Simulation summary

formula & case & method & Bader charge of the reacting Cl atom at the transition state [e] & Bader charge of the reacting H atom at the transition state [e] \\
\hline
bare Cu(100) & etch step HCl(g) → Cl (on 4 Cu) + H (on 2 Cu) (HCl breaking its H-Cl bond), 1.01 nm² cell & r²SCAN+rVV10 & -0.41 & 0.20 \\